At the r2SCAN+SOC level, ordered Hf0.25Zr0.5Ti0.25N [Pmm2, No. 25] (remark: doubtful: it includes the strain energy of another functional's geometry) shows an energy relative to the Pmmm order of -9.969 meV/atom.
At the r²SCAN level, Au3AgBi2In2 [Cm, No. 8] (remark: doubtful: it includes the strain energy of another functional's geometry) shows an energy relative to the Pmmm order of -90.40 meV/atom.
At the BEEF-vdW level, FePd2PtNi4 [P2/m] (remark: doubtful: it includes the strain energy of another functional's geometry) shows an energy relative to the Pmmm order of 2.785 meV/atom.
At the rSCAN level, ordered Ta2.5Nb2.5Mn [Pmm2, No. 25] (Pmm2 atomic arrangement with 52% mixed pairs) (remark: doubtful: it includes the strain energy of another functional's geometry) shows an energy relative to the Pmmm order of 5.380 meV/atom.